Calculated properties

Q: What does SevenNet-l3i5 (machine-learned potential) give for Ga<sub>2</sub>BaP<sub>2</sub>O<sub>7</sub> [No. 155] (remark: doubtful: the cell's symmetry or starting geometry may have kept it from a lower structure)?
A: The ΔH<sub>f</sub> is -1.99 eV per atom.

Q: What does rev-vdW-DF2 give for C3H3N7S3 [P-1]?
A: The ΔH<sub>f</sub> is 0.23 eV per atom.

Q: What does WC give for Fe10Ga5Si [Immm] (remark: doubtful: it includes the strain energy of another functional's geometry)?
A: The ΔH<sub>f</sub> is -0.14 eV per atom.

Q: What does r²SCAN give for KMg2F5 [Immm]?
A: The ΔH<sub>f</sub> is -3.58 eV per atom.

Task: estimate the RPA@r²SCAN result for Zr3Au [P4/mmm].
Answer: ΔH<sub>f</sub> -0.31 eV per atom

Task: estimate the RPA@r²SCAN result for W2Ti3C5 [R-3m].
Answer: ΔH<sub>f</sub> -0.52 eV per atom

Q: What does GGA-PBEsol give for BaAgPO4 [P-42c]?
A: The ΔH<sub>f</sub> is -2.12 eV per atom.

Q: What does GGA-PBEsol give for zirconium antimonide (Zr<sub>5</sub>Sb<sub>4</sub>) [No. 193]?
A: The ΔH<sub>f</sub> is -0.77 eV per atom.

Q: What does mBEEF give for intermetallic Mg<sub>5</sub>Co<sub>6</sub>Al [No. 71] (remark: doubtful: it includes the strain energy of another functional's geometry)?
A: The ΔH<sub>f</sub> is 0.04 eV per atom.

Q: What does HSE give for HgPb<sub>2</sub>SSe<sub>2</sub> [No. 107] (remark: doubtful: it includes the strain energy of another functional's geometry)?
A: The ΔH<sub>f</sub> is -0.39 eV per atom.

Task: estimate the rSCAN result for Ti2Ta2Cr2C3 [C2/m] (remark: doubtful: it includes the strain energy of another functional's geometry).
Answer: ΔH<sub>f</sub> -0.46 eV per atom

Q: What does vdW-DF2 give for magnesium indium oxide (Mg<sub>2</sub>In<sub>2</sub>O<sub>5</sub>) [No. 194] (remark: doubtful: it includes the strain energy of another functional's geometry)?
A: The ΔH<sub>f</sub> is -2.27 eV per atom.